DFT results

RbHgScSe3 (space group Cmcm) (gap: own, wavelength: 2000, thickness: 500) was studied in r2SCAN+rVV10, where its double refraction for 2000 nm light equals 0.414.

GaTeI (space group Pnnm, orthorhombic) (gap: own, wavelength: 2000, thickness: 500) was studied in r2SCAN+rVV10, where its double refraction for 2000 nm light equals 0.234.